Simulation summary

- orthorhombic Cs3BiO4 (Imm2, No. 44): DFT-PBEsol CBM effective mass 0.55 m_e